Compound & Symmetry & Method & Result \\
\hline
TiV3CN3 & Pm-3m & PBEsol & bulk modulus B 329 GPa \\
Re3S5Te & Cm & mBEEF & DOS near E_F (about ±0.2 eV) 0.626 states/eV per atom \\